Calculated properties

With ωB97M-V/SMD//B3LYP-D4, we obtain for the second transition state in the aqueous oxidation of the Si-Ge bond of Si(OSiH3)3-GeH3 (a cluster model of SiGe under its native oxide) by peracetic acid (3 further explicit waters, etchant at 1 mol/L, multistep oxidation; at this point: Ge-O forms, Si-Ge breaks, O-O breaks and 2 H transfers) a Si-Ge Wiberg bond order (bond to the leaving group) of 0.71, an intrinsic atomic orbital charge on the central Si of 1.58 e and an intrinsic atomic orbital charge on the leaving Ge of 0.16 e. With HSE06-D3(BJ)//r²SCAN+rVV10, we obtain for the reaction O-H* + Si(nPr)(OMe)3 → O-Si(nPr)(OMe)2* + MeOH (first ligand exchange) on a-SiO2 with 4.1 OH/nm² (1.45 nm² supercell) (remark: not checked against measurements; one patch of a glass that a learned potential made) an adsorption energy before reaction (negative if bound) of -1.55 eV, a reaction energy (from the separated reactants to the separated products) of -1.03 eV, a reaction energy (from the separated reactants to the adsorbed products, before desorption) of -1.54 eV and a desorption energy of the gaseous product of 0.50 eV. Calculations on the gas-phase reaction Ru(EtCp)(dmpd) + HF → Ru(dmpd)F + EtCpH (dmpd: 2,4-dimethylpentadienyl) with ωB97M-V//PBE0-D3(BJ) (remark: not checked against measurements; the saddle lies below the separated products; the barrier from the reactants' complex may be much higher) yield an activation enthalpy at 298 K (one step, from separated reactants) of 138.0 kJ/mol, a Gibbs energy of activation at 298 K and 1 bar (one step, from separated reactants) of 180 kJ/mol, a Gibbs energy of activation at 500 K and 1 bar (one step, from separated reactants) of 210 kJ/mol and a Gibbs energy of activation at 700 K and 1 bar (one step, from separated reactants) of 240 kJ/mol. With scalar-relativistic r²SCAN, we obtain for a single gas-phase pair of neutral Zn and Zr atoms (spin treatment: unrestricted, state: lowest found) a net number of unpaired spins (0.7 Å apart) of 4, a net number of unpaired spins (0.8 Å apart) of 4, a net number of unpaired spins (0.9 Å apart) of 4, a net number of unpaired spins (1 Å apart) of 4, a net number of unpaired spins (1.1 Å apart) of 4 and a net number of unpaired spins (1.2 Å apart) of 4. With HSE06 + Boltzmann transport with a constant relaxation time, we obtain for La4C2Cl5 (Immm) (r2SCAN-relaxed structure, a < b < c) (remark: the same calculation in r2SCAN missed its lab check on Hall coefficients for a constant mean free path; without dispersion, so weakly bound layers or chains may lie too far apart; a component's sign depends on the scattering that is assumed; may not be converged; so anisotropic that a polycrystal's value can lie far from the mean; numerically unsure, as it hardly conducts in one direction) an ordinary weak-field Hall coefficient at 295 K (negative if electron-like) (field along a) of -35.9 ×10⁻¹⁰ m³/C, an ordinary weak-field Hall coefficient at 295 K (negative if electron-like) (field along b) of -20.3 ×10⁻¹⁰ m³/C, an ordinary weak-field Hall coefficient at 295 K (negative if electron-like) (field along c) of -20.1 ×10⁻¹⁰ m³/C and an ordinary weak-field Hall coefficient at 295 K (negative if electron-like) (averaged over directions) of -25.4 ×10⁻¹⁰ m³/C. With RPBE + a wind-force scattering model, we obtain for the vacancy-mediated Zr self-diffusion jump in dizirconium silicide (Zr2Si) (I4/mcm) (d = 3.53 Å, Δ(x, y, z) = (0.18, -0.5, 0) in fractional coordinates) (remark: the same calculation in r2SCAN missed its lab check; not relaxed in its magnetic state; its sign is often wrong in transition metals) an electron-wind coefficient K, the wind's effective charge times the resistivity (negative if pushed along the electron flow) (current along the jump) of -77 μΩ cm. Calculations on polar orthorhombic (Pca21) HfO2 with N on 3.12% of the anion sites and compensating vacancies on 1.56% of the O sites ((111) film, ε_biaxial = 0%, Hf32O61N2 per cell) with DFT (LDA) (remark: not checked against measurements) yield a mean static permittivity (at fixed strain) of 21.1, a static permittivity normal to the film (at fixed strain) of 21.0, a mean optical permittivity of 5.24, a static permittivity along the long axis a (at fixed strain) of 19.2, a static permittivity along b (at fixed strain) of 22.6 and a static permittivity along the polar axis c (at fixed strain) of 21.4. With LC-ωPBE-D3(BJ)/SMD//B3LYP-D4 with no outer waters, we obtain for the aqueous conversion of [Zn(C2H7O7P2)(H2O)4]⁺ (octahedral, singlet, ligand bound by 2 phosphoryl O, protonated at alcohol O and phosphoryl O ×3) to [Zn(C2H7O7P2)(H2O)5]⁺ (octahedral, singlet, ligand bound by 1 phosphoryl O, protonated at alcohol O and phosphoryl O ×3) (balanced by liquid water; ligand, in any protonation state: 1-hydroxyethane-1,1-diphosphonate) (remark: not checked against measurements) a standard Gibbs energy change at 25 °C of 5.1 kJ/mol.